first transition state in the aqueous oxidation of the Si-Ge bond of Si(OH)-Ge at a corner of a ten-atom cage cut from silicon and capped with H, as on a (111) face, with Si elsewhere (a cluster model of SiGe) by peracetic acid, 3 further explicit waters, etchant at 1 mol/L, multistep oxidation; at this point: Si-O forms and H transfer by ωB97M-V/SMD//B3LYP-D4 -> Si(central)–Ge(leaving) Wiberg index 0.81, intrinsic atomic orbital (IAO) charge on the Si center 0.69 e, IAO atomic charge on the departing Ge atom -0.07 e, WBI(Si–O, forming) 0.22
the second intermediate in the aqueous cleavage of the Si-Ge bond of SiH2-Ge on an edge of a ten-atom cage cut from silicon and capped with H, as on a (100) face, with Si elsewhere (a cluster model of SiGe) by HF2⁻, 3 further explicit waters, etchant at 1 mol/L, associative path; at this point: with the bond broken and a new group on the center by ωB97M-V/SMD//B3LYP-D4 -> Si(central)–Ge(leaving) Wiberg index 0.07, intrinsic atomic orbital (IAO) charge on the Si center 0.88 e, IAO atomic charge on the departing Ge atom -0.40 e, WBI(Si–F, new bond) 0.55
intermediate of H2O2-mediated oxidation of the Si–Ge bond of Si(GeH3)(OH)2–GeH3, a cluster model of SiGe, in water, 4 further explicit waters, etchant at 1 mol/L, multistep oxidation; at this point: adduct by ωB97M-V/SMD//B3LYP-D4 -> Si(central)–Ge(leaving) Wiberg index 0.86, intrinsic atomic orbital (IAO) charge on the Si center 1.16 e, IAO atomic charge on the departing Ge atom 0.14 e
second transition state of Si-Ge bond rupture in the wet etching of SiGe by aqueous HF2⁻ (cluster model Si(GeH3)(OH)2-GeH3), 1 further explicit water, etchant at 1 mol/L, associative path; at this point: Si-Ge breaks by ωB97M-V/SMD//B3LYP-D4 -> Si(central)–Ge(leaving) Wiberg index 0.32, intrinsic atomic orbital (IAO) charge on the Si center 1.50 e, IAO atomic charge on the departing Ge atom -0.28 e
intermediate in the aqueous cleavage of the Si-Ge bond of Si(OH)-Ge at a corner of a ten-atom cage cut from silicon and capped with H, as on a (111) face, with Si elsewhere (a cluster model of SiGe) by water, 3 further explicit waters, in pure water, direct path with no adduct; at this point: with the bond broken and a new group on the center by ωB97M-V/SMD//B3LYP-D4 -> Si(central)–Ge(leaving) Wiberg index 0.20, intrinsic atomic orbital (IAO) charge on the Si center 1.00 e, IAO atomic charge on the departing Ge atom -0.37 e